pristine ruthenium (0001) substrate, surface Ru atom (bonded to 9 Ru, and to 2 C and Ru of the adsorbate; 0.1 Å above the adsorbate-free surface's top heavy atom) beside intact adsorbed (benzene)(1,3-cyclohexadiene)ruthenium, adsorption density 0.99 nm⁻²
functional: PBEsol ΔSCF on r2SCAN+rVV10 geometries
remark: its lab check passed, but had no case like this; partly dissociated, with a bond stretched by over 18%
core-level Ru 3d5/2 binding-energy shift (relative to the substrate's own line): -0.29 eV

amorphous In-Ga oxide (In:Ga = 1:2), O atom (bonded to 2 In and 1 Ga; 3.10 Å from the defect) at an O vacancy (charge +2; the missing O was bonded to 3 Ga; nearest metals Ga at 2.1 Å, Ga at 2.4 Å, Ga at 2.5 Å, In at 3.2 Å and Ga at 3.3 Å)
functional: LAK on r2SCAN geometries
remark: such values missed their lab check; a learned potential made the glass
quadrupole coupling C_Q of ¹⁷O: 5.32 MHz

bare (0001) surface of hexagonal La₂O₃, reaction La(acnac)3* + 3 H* (on O) → La vacancy holding 3 H + La(acnac)3(g) (acnac = 4-iminopent-2-en-2-olate) at a top La atom (originally bonded to 6 O), 1.20 nm² slab cell
functional: r2SCAN+rVV10
remark: not checked against measurements; a state may be metastable; crowded by its periodic images
desorption energy of the etch product: 4.06 eV

c-Si, tellurium–tellurium complex (Te_Si–Te_Si), total magnetic moment 0 μB for q = +2 and 1 μB for q = +1
functional: HISS
remark: it has rearranged away from the named sites; such values missed their lab check
emission width at 0 K (electron capture at charge +2): 0.05 eV
emission width at 0 K (hole capture at charge +1): 0.06 eV

zinc-blende SiC, hydrogen–carbon complex (Hᵢ–C_Si), 3C polytype, charge 0, C3v symmetry, local vibrational mode: the 2nd highest of 5, a bend or wag of H across its bond to C, 2-fold degenerate
functional: DFT-r2SCAN
remark: may lie within the host's longitudinal optical band
isotope shift of the harmonic wavenumber (¹³C in place of ¹²C at the defect's C): -1.0 cm-1

the aqueous cleavage of the Si-Si bond of Si(OH)3-Si(SiH3)2GeH3 (a cluster model of SiGe) by F⁻, 3 further explicit waters, etchant at 1 mol/L, associative path
functional: LC-ωPBE-D3(BJ)/SMD//B3LYP-D4
remark: this method missed its lab check
Gibbs energy barrier at 25 °C (largest rise from the reactants or any minimum reached first): 52.2 kJ/mol
log10 of the Eyring rate per bond in s⁻¹ (25 °C, 1 mol/L of etchant): 3.7

baddeleyite-type HfO₂, silicon–indium complex (Si_Hf–In_Hf), charge 0, spin 1/2, about C1 symmetry, nucleus: Hf with 7 O at 2.05 to 2.23 Å, 3.1 Å from the atom with the most spin
functional: PBEsol on HSE06 geometries
remark: a lower, rearranged state exists; the isotropic part lacks core polarization
isotropic ¹⁷⁷Hf hyperfine coupling a: -7.98 MHz
axial ¹⁷⁷Hf hyperfine coupling b (A∥ = a + 2b): -0.36 MHz

α-cristobalite SiO2(101) with 4.9 F per nm², one impact of a neutral 25 eV Ar atom, incident along the normal, aimed at a point 0.1 Å from the highest Si atom, on a line that passes 0.72 Å from F 1.3 Å above the top and 0.10 Å from Si 0.1 Å below the top, slab at 0 K, at the moment of the greatest force on the projectile
functional: r2SCAN+rVV10 on r2SCAN geometries
remark: not checked against measurements; one trajectory, not a mean
potential energy (relative to the slab at rest and the projectile far away): 7.82 eV

Ga7AlAs8 (space group F-43m), Ir on Ga's site, an ordered alloy, on the 4a site with 4 As neighbours at a mean 2.46 Å
functional: DD-RSH-CAM
remark: spin-orbit coupling matters here, and is left out; less sure for a partly filled d or f shell; a charge may not be stable
transition level above valence band (+2/+1): 0.16 eV
transition level below conduction band (+2/+1): 1.55 eV
transition level above valence band (-1/-2): 1.54 eV
transition level below conduction band (-1/-2): 0.17 eV

hexagonal TaSi₂ (space group P6₂22), V_Ta–O complex, O neighboring 3 Si, incl. Ta vacancy formation, μ_O from O₂(g), μ_Ta from pure Ta
functional: PBEsol on rescaled r2SCAN geometries
remark: not checked against measurements
solution energy (without zero-point energy): 1.40 eV
solution energy (with zero-point energy from r2SCAN): 1.43 eV

Si vacancy with N in place of C beside it near the interface of SiO2 on the polar faces of 4H-SiC, 3.2 Å inside 4H-SiC from interface 1, SiO₂/4H-SiC on the (0001) Si face
functional: TASK
remark: one site in one model; a metastable level in HSE06; the defect moves or rebonds away from this site; includes a wider rearrangement of the stack; its rebonding leaves an atom further out short of a bond; the same calculation in HSE06 missed its lab check
transition level above valence band of 4H-SiC (+3/+2): 0.27 eV
transition level above valence band of 4H-SiC (+2/+1): 0.33 eV

atomic O adsorbed on Al-terminated γ-TiAl(110) precovered with 17.5 Al per nm², slab cell with a surface area of 1.37 nm²
functional: rev-vdW-DF2
shortest bond from adsorbate O to surface Al: 1.75 Å

aqueous cleavage of the Ti-N bond of Ti(OOH)(OH)2-NHTi(OH)3 (a cluster model of titanium nitride in peroxide) by H2O2 (keeping its O-O bond), 3 additional explicit water molecules, 1 M etchant, pathway in which the metal first binds the incoming group
functional: LC-ωPBE-D3(BJ)/SMD//B3LYP-D4
remark: this method missed its lab check; the change with temperature is unreliable; the vibrations don't confirm a saddle; the metal has fewer neighbors than in many solids, so may react far more easily than its film; the metal may hold too few waters; ωB97M-V's barriers on metals are below measured ones; forms with a further bridge, which can be much lower, were left out
log10 of the Eyring rate per bond in s⁻¹ (80 °C, 1 mol/L of etchant): 4.7

interstitial H near the interfaces of ZrO₂ over SiO₂ on Si(001), 0.7 Å into the amorphous SiO2 from interface 2, the first interface of SiO2 with ZrO2, bonded to 1 O at charge +1, bonded to 1 Zr at charge -1, Fermi level at the VBM of Si, against H2 molecules
functional: DFT-r2SCAN
remark: one site in one model; its depth differs with its charge; not checked against measurements
formation energy (charge -1): 0.49 eV

O vacancy in the interfacial region of orthorhombic HfO₂(100) on amorphous SiO₂, 3.3 Å into the amorphous SiO2 from interface 2, at a site bonded to 2 Si, Fermi level at the VBM of orthorhombic HfO2, against O2 molecules
functional: DFT-r2SCAN
remark: one site in one model; not checked against measurements
formation energy (charge +2): 4.20 eV
formation energy (charge +1): 5.44 eV
formation energy (charge 0): 5.58 eV

interstitial O in amorphous In-Ga-Zn oxide (In:Ga:Zn = 3:1:1)
functional: DFT-HSE06
remark: a learned potential made the glass; not checked against measurements, and a related check on crystals missed
standard deviation over sites of the transition level (0/-2): 0.21 eV
standard deviation over sites of the transition level above valence band (0/-2): 0.18 eV

a-In–Ga–Zn–O with cation ratio In:Ga:Zn = 3:2:1, O atom (bonded to 3 In and 1 Zn; 2.58 Å from the defect) at an O vacancy (charge 0; the missing O was bonded to 1 In, 1 Ga and 2 Zn; nearest metals Ga at 1.7 Å, Zn at 2.0 Å, In at 2.4 Å, Zn at 2.5 Å and Ga at 3.2 Å)
functional: HSE06 on r2SCAN geometries
remark: such values missed their lab check; a learned potential made the glass
quadrupole coupling C_Q of ¹⁷O: -2.96 MHz

wurtzite ZnO (space group P63mc), Ru on Zn's site, net spin 4 μB at charge +2 and 5 μB at charge +1, in a metastable form at charge +2
functional: DD-r2SCAN + one-dimensional multiphonon theory with HSE06 coupling
remark: a lower electronic state was found; one vibration describes it poorly; other routes probably dominate; such values missed their lab check badly, and real capture can be far faster
direct multiphonon capture cross-section at 300 K (hole capture at charge +1): 2.8e-22 cm²

diamond-cubic Ge (space group Fd-3m), Ir on Ge's site, charge -1
functional: HSE06 (partly with r2SCAN force constants) + T-matrix
remark: not checked against measurements; rough, as its electronic state depends on the k-points; rough, as an atom is too loosely held to be harmonic; the force constants are rough
lowest resonant phonon-scattering frequency (sharp or broad, from the scattering phase shifts): 0.65 THz

bare diamond(100), with symmetric dimers (2×1), C atom (in CH3; bonded to 3 H, and to C of the surface) of reacted AlMe2Cl (split into CH2AlCl (on C), CH3 (on C) and H (on C)), coverage 0.99 per nm²
functional: HSE06 ΔSCF on r2SCAN+rVV10 geometries
remark: not checked against measurements; other products may be lower
core-level C 1s binding-energy shift (relative to C bonded to 3 H and Al in gaseous AlMe2Cl): 0.46 eV

V_O in a-In-Ga-Sn-O (In:Ga:Sn = 4:1:1), electron chemical potential at the CBM, 22 sampled sites that can bind excess electrons
functional: HSE06 (relaxed in HSE06)
remark: a learned potential made the glass; not checked against measurements
share of sites whose stable charge is +2: 86 %
share of sites whose stable charge is 0: 14 %

amorphous ternary oxide containing indium and gallium in a mole ratio of 2 to 1, In atom (bonded to 5 O; 3.17 Å from the defect) at an O vacancy (charge 0; the missing O was bonded to 2 In and 1 Ga; nearest metals Ga at 1.5 Å, In at 1.9 Å, In at 2.4 Å, In at 3.2 Å and Ga at 3.3 Å)
functional: HSE06 on r2SCAN geometries
remark: such values missed their lab check, which had only other elements; a learned potential made the glass
quadrupole coupling C_Q of ¹¹⁵In: 193 MHz

cubic InAs (space group F4̄3m), [211] tensile deformation with full transverse and shear relaxation
functional: DFT-r2SCAN
transverse strain (perpendicular to the load and to [01-1], at 15% tensile strain): -3.3 %
transverse strain (perpendicular to the load and to [01-1], at 17.5% tensile strain): -3.9 %
transverse strain (perpendicular to the load and to [01-1], at 20% tensile strain): -4.4 %
transverse strain (perpendicular to the load and to [01-1], at 21.2% tensile strain): -4.7 %
transverse strain (perpendicular to the load and to [01-1], at 22.5% tensile strain): -4.8 %

rutile GeO₂, iridium-on-germanium substitution (Ir_Ge), charge 0, spin 1/2, about D2h symmetry, nucleus: Ge with 6 O at 1.86 to 1.91 Å, 3.46 Å from the atom with the most spin, mean of 4 alike
functional: DD-PBE0 on HSE06 geometries
remark: the isotropic part lacks core polarization
isotropic ⁷³Ge hyperfine coupling a: 1.96 MHz
axial ⁷³Ge hyperfine coupling b (A∥ = a + 2b): 0.03 MHz